Task: estimate the r2SCAN result for a Bi$_4$La$_2$O$_9$(201) slab in C2 (O termination above Bi and O, from the bulk band edges).
Answer: IP 5.13 eV

Q: What does r2SCAN+rVV10 give for a C$_{10}$H$_{13}$O$_{11}$Pr(100) slab in P$\bar{1}$ (H (out of CH$_2$O$_2$) termination above H (out of 3 H), 2 O, half a plane of O, 2 H (out of 3 H), H, CHO$_2$ (out of CH$_2$O$_2$) and O, from the bulk band edges) (remark: 4f levels left out)?
A: The IP is 7.00 eV.

Q: What does HSE06 give for a Mg$_2$BaF$_6$(112) slab in P4/mmm (Mg termination above 2 F, from the bulk band edges)?
A: The IP is 9.63 eV.

Task: estimate the r2SCAN+rVV10 result for the (11-1) surface of Cs2GeSe4 in C2/m (ending in Cs over Se, from the bulk band edges).
Answer: IP 4.32 eV